According to r2SCAN+rVV10//rev-vdW-DF2, HCOOH* → HCOO* + H* on Ru(10-15) precovered with 5.9 C2H5/nm² (periodic surface cell of 1.35 square nanometres) (remark: the same calculation in rev-vdW-DF2 missed its lab check on clean surfaces' barriers; the layer rearranges into a lower form than its reference; the layer rearranges into a higher form than its reference, and a lower one may exist; the layer has a lower arrangement that the search missed; the search may have missed a lower arrangement of the layer) has an ETS − E(separately adsorbed products) of 1.63 eV.
According to rev-vdW-DF2, the reaction SiH3CH3* → CH3* + SiH3* on Ni/Si-terminated NiSi(111) precovered with 1.9 dmap per nm² (1.54 nm² cell, dmap: 1-dimethylamino-2-propoxide) (remark: this method missed its lab check on clean surfaces' barriers; the layer has a lower arrangement that the search missed; a lower path, on which other bonds change too, may exist) has an ETS − E(separately adsorbed products) of 2.94 eV and an ETS − E(gas-phase reactant) of 1.46 eV.